{"formula": "RbEuO₂", "sg": "R3̄m, No. 166", "xc": "r²SCAN", "electrons per atom (filled shells, Rb 4p)": 5.9, "band centre from the valence band top (filled shells, Rb 4p) [eV]": -11.22, "electrons per atom (filled shells, Eu 5d)": 1.2, "band centre from the valence band top (filled shells, Eu 5d) [eV]": -2.70, "electrons per atom (filled shells, Eu 4f)": 6.2, "band centre from the valence band top (filled shells, Eu 4f) [eV]": -1.19}
{"formula": "Sc10Ge6C", "sg": "P-31m", "xc": "r²SCAN", "electrons per atom (filled shells, C 2p)": 3.5, "band centre from the Fermi level (filled shells, C 2p) [eV]": -2.51}
{"formula": "ZnAu₂GeTe₄", "sg": "I4̄2m, No. 121", "xc": "r²SCAN+rVV10", "field gradient Vzz (Zn) [×10²¹ V/m²]": 1.67, "field gradient's asymmetry (Zn)": 0.00, "quadrupole coupling size (Zn) [MHz]": 4.93, "highest NQR line (Zn) [MHz]": 1.48, "field gradient Vzz (Ge) [×10²¹ V/m²]": 1.35, "field gradient's asymmetry (Ge)": 0.00}
{"formula": "Tl₂Mg(SeO₄)₂·6H₂O", "sg": "P2₁/c, No. 14", "xc": "r²SCAN", "electron mass (at 24° from the normal to the bc plane) [m_e]": 0.88, "electron mass (at 5° from [10−1]) [m_e]": 1.0, "electron mass (along b) [m_e]": 2.6}
{"formula": "γ-brass Ag₅Cd₈", "xc": "r²SCAN", "bulk modulus [GPa]": 80}
{"formula": "TbPo", "sg": "Fm3̄m, No. 225", "xc": "r²SCAN+rVV10", "permittivity at 633 nm (ε1)": -1.1, "permittivity at 633 nm (ε2)": 3.9}
{"formula": "C13H11Cl2N", "sg": "P-1", "xc": "r²SCAN with spin–orbit coupling", "valence spin splitting [meV]": 0.00, "valence spin splitting coefficient α [eV Å]": 0.00, "conduction spin splitting [meV]": 0.00, "conduction spin splitting coefficient α [eV Å]": 0.00}
{"formula": "Sr₄Mn₃Ge₃O₁₅", "sg": "P6₃/m, No. 176", "xc": "HSE", "calculated band gap [eV]": 0.00}
{"formula": "Pb₂HgCl₆", "sg": "Pnnm, No. 58", "xc": "r²SCAN+rVV10", "formation energy [eV per atom]": -1.18}
{"formula": "Cs₂U₃TaO₁₂", "sg": "C2/m, No. 12", "xc": "r²SCAN+U", "bulk modulus [GPa]": 84}
{"formula": "V2CrPtN", "sg": "P4/mmm", "xc": "r²SCAN", "colour CIELAB (L*)": 79, "colour CIELAB (a*)": 0.00, "colour CIELAB (b*)": 5, "colour CIELAB (C*)": 5}
{"formula": "Ta₈W", "sg": "I4/mmm, No. 139", "xc": "r²SCAN", "remark": "metallic, and in good metals electrons carry most of the heat", "electronic thermal conductivity by Wiedemann Franz at 300 K [W/(m K)]": 40, "bulk over shear modulus": 2.90, "longitudinal sound speed [km/s]": 4.29, "transverse sound speed [km/s]": 2.08, "mean sound speed [km/s]": 2.34, "Debye temperature [K]": 267, "minimum lattice thermal conductivity [W/(m K)]": 0.69}
{"formula": "Zr₆MoIn₅", "sg": "P2/m, No. 10", "xc": "r²SCAN", "interband ε2 (0.5 eV)": 63, "interband ε2 (0.75 eV)": 47, "interband ε2 (1 eV)": 37, "interband ε2 (1.25 eV)": 30, "interband ε2 (1.5 eV)": 24, "interband ε2 (2 eV)": 23}
{"formula": "defect chalcopyrite CdGa₂Te₄", "xc": "r²SCAN+rVV10", "electron mass (in the ab plane) [m_e]": 0.40, "electron mass (along c) [m_e]": 0.30}
{"formula": "GaMoO₄F", "sg": "P4/nmm, No. 129", "xc": "r²SCAN", "bulk over shear modulus": 2.14, "longitudinal sound speed [km/s]": 6.23, "transverse sound speed [km/s]": 3.34, "mean sound speed [km/s]": 3.73, "Debye temperature [K]": 472, "minimum lattice thermal conductivity [W/(m K)]": 1.3}
{"formula": "Ag₃SiF₇", "sg": "Cm, No. 8", "xc": "r²SCAN", "field gradient Vzz (Si) [×10²¹ V/m²]": 0.39, "field gradient's asymmetry (Si)": 0.45}
{"formula": "CuV2(P2O7)2", "sg": "P21/c", "xc": "HSE", "calculated band gap [eV]": 2.55}
{"formula": "BaPd4BiAs2", "sg": "P4/mmm", "xc": "r²SCAN", "bulk modulus [GPa]": 73}
{"formula": "Ca₂LaGeN", "sg": "P4/mmm, No. 123", "xc": "r²SCAN", "states at the Fermi level per eV per atom of its element (Ca 3d)": 0.009, "states at the Fermi level per eV per atom of its element (La 5d)": 0.028, "states at the Fermi level per eV per atom of its element (La 4f)": 0.007, "states at the Fermi level per eV per atom of its element (Ge 4s)": 0.00, "states at the Fermi level per eV per atom of its element (Ge 4p)": 0.050, "states at the Fermi level per eV per atom of its element (N 2p)": 0.001}
{"formula": "Cs₃Mg₂PuBr₉", "sg": "P3̄m1, No. 164", "xc": "r²SCAN+U", "mean Bader charge (Cs) [e]": 0.87, "mean Bader charge (Mg) [e]": 1.72, "mean Bader charge (Pu) [e]": 1.49, "mean Bader charge (Br) [e]": -0.84}
{"formula": "Sc₈AgTe₃", "sg": "Pm, No. 6", "xc": "r²SCAN", "magnetisation [T]": 0.005, "spin polarisation at Fermi level [%]": -1}
{"formula": "SrIn6Sn", "sg": "Cmmm", "xc": "r²SCAN", "nearest neighbours (In–In) [Å]": 2.99, "nearest neighbours (In–Sn) [Å]": 3.09, "nearest neighbours (Sr–In) [Å]": 3.36}
{"formula": "TaPd2Pt4", "sg": "C2/m", "xc": "r²SCAN", "bulk modulus [GPa]": 252}
{"formula": "La₃As₂O₇Cl", "sg": "P4₂/mnm, No. 136", "xc": "r²SCAN", "electron effective mass [electron masses]": 1.20}